Calculated properties

r²SCAN predicts that Ti₈VGa₂ (Immm) has a first-neighbor distance r(Ti–V) of 2.44 Å, a shortest Ti–Ti bond length of 2.69 Å and a first-neighbor distance r(Ti–Ga) of 2.77 Å.